When a thin (101)-oriented layer of Mg3Zr4 (about 9 Å thick ({771} on the underlying cubic axes), with In for the outermost Mg) is calculated with vdW-DF3-opt2, the density of states within about 0.2 eV of the Fermi energy is 1.028 states/eV per atom. When EuGa4 in I4/mmm is calculated with HSE06, the density of states within about 0.2 eV of the Fermi energy is 0.171 states/eV per atom, the spin polarization around the Fermi energy is 13.28 % and the largest single-site spin moment (m_max) is 6.974 μ_B. We ran PBEsol on PuRh3(111) in Pm-3m (9.1 Å film) and found that its density of states within about 0.2 eV of the Fermi energy is 4.197 states/eV per atom. When a thin (11-20)-oriented layer of HfZrBiSb (about 10 Å thick, with Sn for the outermost Bi) is calculated with PBEsol, the density of states within about 0.2 eV of the Fermi energy is 0.707 states/eV per atom. We ran PBEsol on TiTaPtAl3 in Amm2 and found that its density of states within about 0.2 eV of the Fermi energy is 0.470 states/eV per atom, its VRH shear modulus G is 74.15 GPa, its Hill-averaged Young's modulus is 192.8 GPa, its Poisson's ratio νH in the Hill approximation is 0.300, its polycrystalline P-wave velocity is 5.351 km/s and its polycrystalline transverse sound velocity is 2.860 km/s. When a sheet of MnAsSe4 in C2/m (2 layers) is calculated with rVV10, the density of states within about 0.2 eV of the Fermi energy is 0.379 states/eV per atom, the spin polarization around the Fermi energy is 11.40 % and the largest single-site spin moment (m_max) is 2.750 μ_B. When a two-dimensional crystal of NbV3Te8 in R-3m (2 layers) is calculated with r2SCAN+rVV10, the density of states within about 0.2 eV of the Fermi energy is 0.402 states/eV per atom, the spin polarization around the Fermi energy is 35.79 % and the largest single-site spin moment (m_max) is 1.770 μ_B. When a (001) film of Zr3NbBi (about 11 Å thick (on the ordered crystal's own axes), with As for the outermost Bi) is calculated with rMS-RPBEl, the density of states within about 0.2 eV of the Fermi energy is 1.191 states/eV per atom. We ran r2SCAN on MnCr2WO8(100) in Cmmm (9.5 Å film) (remark: not the ground state) and found that its density of states within about 0.2 eV of the Fermi energy is 0.256 states/eV per atom, its spin polarization around the Fermi energy is 100 % and its largest single-site spin moment (m_max) is 3.847 μ_B. We ran r2SCAN on TaCo3(100) in I4/mmm (3.6 Å film) and found that its density of states within about 0.2 eV of the Fermi energy is 0.845 states/eV per atom, its spin polarization around the Fermi energy is 11.77 % and its largest single-site spin moment (m_max) is 1.841 μ_B. When the (110) surface of Y4Ag3Zn in P4/mmm (10.1 Å film) is calculated with HISS, the density of states within about 0.2 eV of the Fermi energy is 0.746 states/eV per atom. We ran HSE12s on a thin (0001)-oriented layer of Mg3YCu3 (about 9 Å thick (on the ordered crystal's own axes), with Li for the outermost Mg) and found that its density of states within about 0.2 eV of the Fermi energy is 0.472 states/eV per atom. When CaCo2SiP in I4mm is calculated with HSE06, the density of states within about 0.2 eV of the Fermi energy is 0.220 states/eV per atom. We ran PBEsol on a thin (010)-oriented layer of CaMg5Sn6 (about 14 Å thick ({110} on the underlying tetragonal axes), with Ag for the outermost Mg) (remark: doubtful) and found that its density of states within about 0.2 eV of the Fermi energy is 0.428 states/eV per atom. When a thin (110)-oriented layer of Ti4MnIr (about 8 Å thick, with Cu for the outermost Ir) is calculated with PBEsol, the density of states within about 0.2 eV of the Fermi energy is 0.983 states/eV per atom. We ran HISS on NiAuAgIn2 in P3m1 and found that its density of states within about 0.2 eV of the Fermi energy is 0.346 states/eV per atom.